First-principles data

tetragonal CdSc2S4 (cadmium scandium sulfide) (I-4, no. 82) / PET-OMAD-S+D3(BJ) (machine-learned potential) / volume per atom 24 Å³/atom